Computed values

DFT-LDA run on CdZn4Se4Te (space group Cm, no. 8) finished: cell volume per atom = 23.9 Å³/atom
r2SCAN+SOC run on Ta-Cu compound TaCu5 (space group P4/mmm, no. 123) finished: cell volume per atom = 12.6 Å³/atom